Computed values

We ran PBE+D3(BJ) on W2Mo2TeS3Se4 (space group Pm) and found that its hole mass (harmonic mean over directions) is 0.930 m_e and its energy of mixing from WMoS2Se2 and WMoTe2Se2 in the Pm structure is 7.282 meV/atom.
We ran PBE on YNbO4 (space group #4) and found that its hole mass (harmonic mean over directions) is 1.957 m_e, its shear modulus (Hill average) is 70.65 GPa and its Young's modulus (Hill average) is 180.3 GPa.
We ran LDA (VWN) on InGaSSe (space group #160) and found that its hole mass (harmonic mean over directions) is 0.228 m_e.
When SrBiSbO6 (space group #149) is calculated with PBEsol, the hole mass (harmonic mean over directions) is 3.724 m_e, the shear modulus (Hill average) is 41.37 GPa, the Young's modulus (Hill average) is 107.3 GPa, the highest zone-centre vibration of the computed cell is 627.0 cm⁻¹, the energy of mixing from SrBi2O6 and SrSb2O6 in the P-31m structure is 3.374 meV/atom and the Poisson's ratio (Hill average) is 0.297.
When Y4HfZrSi2O14 (space group Cm) is calculated with LDA (remark: doubtful), the hole mass (harmonic mean over directions) is 1.681 m_e.
When YSc2AlO6 (space group R3) is calculated with r2SCAN+rVV10 (remark: doubtful), the hole mass (harmonic mean over directions) is 2.326 m_e.
We ran PBE on Sr2HfSnO6 (space group I4/m) (remark: doubtful) and found that its hole mass (harmonic mean over directions) is 2.097 m_e.
When Hf2Zr3S10 (space group #12) is calculated with PBE+D3(BJ) (remark: doubtful: differences from other cells or methods may come from unequal k-meshes, smearings or other settings), the hole mass (harmonic mean over directions) is 0.639 m_e.